Simulation summary

crystal, symmetry, theory, result
NiCu, Pmmn, r²SCAN, ρλ product along the least favorable axis 10.8 ×10⁻¹⁶ Ω m²
Zr5Ge3O, P6_3/mcm, r²SCAN, reflectance at 450 nm 47 %; reflectance at 550 nm 45 %; reflectance at 633 nm 47 %; reflectance at 650 nm 47 %
TiRhZn2, P2_1/m, r²SCAN, reflectance trough wavelength 470 nm; reflectivity at the dip 48 %
La8CSe4S3, R-3m, r²SCAN+rVV10, imaginary dielectric function ε_2 (interband only) at 3 eV 2.9; imaginary dielectric function ε_2 (interband only) at 5 eV 6.7
Sr2Pd3As3, Immm, r²SCAN, closest Pd–As contact distance 2.47 angstrom; closest Sr–Pd contact distance 3.24 angstrom; closest Sr–As contact distance 3.27 angstrom
Sr3Mg7Pd4, C2/m, r²SCAN, "real part of the relative permittivity at 633 nm -14; optical dielectric constant (imaginary part, 633 nm) 10"
Ni2MnAl, P4/mmm, r²SCAN, net magnetization 1.16 T; spin polarization P at the Fermi energy -14 %
CeAcSbO2, I4mm, r²SCAN, electric field gradient V_zz at Ac 0.70 ×10²¹ V/m²; η of the EFG at Ac 0.75; electric field gradient V_zz at Sb -21.2 ×10²¹ V/m²; η of the EFG at Sb 0.22; abs(C_Q) for Sb 279 MHz; highest NQR transition frequency for Sb 82.8 MHz
Mg2ZrTa3N6, C2/m, r²SCAN, Zr 4d orbital occupancy per atom 2.5; band center ε_4d − E_F of occupied Zr states -4.57 eV; Ta 5d orbital occupancy per atom 3.2; band center ε_5d − E_F of occupied Ta states -4.44 eV; N 2p orbital occupancy per atom 4.4; band center ε_2p − E_F of occupied N states -5.31 eV
ScPd3Ga3, R-3, r²SCAN, reflectance at 450 nm 56 %; reflectance at 550 nm 58 %; reflectance at 633 nm 60 %; reflectance at 650 nm 60 %
Y3CoSn2, Pnma, r²SCAN, Sn 5p orbital occupancy per atom 3.3; band center ε_5p − E_F of occupied Sn states -2.25 eV
La2YCoSn, P4/mmm, r²SCAN, average volume per atom 28 Å³/atom
Ba5Bi2O2, C2/m, r²SCAN shifted to the HSE06 gap with spin–orbit coupling, theoretical absorption onset relative to the band gap 0.07 eV; direct optical absorption onset E_onset at 10 μm⁻¹ 1.66 eV; direct contribution to the absorption coefficient at 589 nm 26 per μm; photovoltaic efficiency limit of a 0.5 μm film from direct optical transitions 31.0 %
Bi3TeS2, P-3m1, r²SCAN+rVV10, imaginary dielectric function ε_2 (interband only) at 0.5 eV 11; imaginary dielectric function ε_2 (interband only) at 0.75 eV 6.9; imaginary dielectric function ε_2 (interband only) at 1 eV 6.7; imaginary dielectric function ε_2 (interband only) at 1.25 eV 7.5; imaginary dielectric function ε_2 (interband only) at 1.5 eV 8.5; imaginary dielectric function ε_2 (interband only) at 2 eV 16
K4AgMg3F12, Im-3m, r²SCAN, effective density of states at the valence band edge at room temperature 9.8e+20 cm^-3; splitting between the top valence band and the next same-spin band 1.29 eV; splitting between the highest spin-up and highest spin-down valence states 0.39 eV
CrMn2Ru, P4/mmm, r²SCAN, CIELAB lightness L* 75; CIELAB a* 0.00; yellowness (b*) -3; C*_ab 3
CuSnTe2, P2/m, r²SCAN+rVV10, bandgap calculated with spin–orbit coupling (SOC) 0.00 eV
LiAgPu2S4, P2/m, r²SCAN, net magnetization 0.67 T
Mg2AgGa, P4/mmm, r²SCAN, reflectance trough wavelength 460 nm; reflectivity at the dip 66 %
UFe2Ge2, I4/mmm, r²SCAN, average interband ε₂ between 800 and 2500 nm 31
Y3Ag2Al9, Immm, r²SCAN, electric field gradient V_zz at Ag 1.58 ×10²¹ V/m²; η of the EFG at Ag 0.21
SrPd3Sn2, P6/mmm, HSE06, theoretical band gap 0.0 eV
Th5Sc3, P4/mmm, r²SCAN, CIELAB lightness L* 89; CIELAB a* 0.00; yellowness (b*) -2; C*_ab 2
(NH4)2MgF4, P2_1/c, r²SCAN+rVV10, effective mass of electrons along the crystallographic b axis 0.54 m₀; electron effective mass at 15° from the c axis 0.55 m₀; electron effective mass m* along a direction tilted 15° from the reciprocal axis a* 0.59 m₀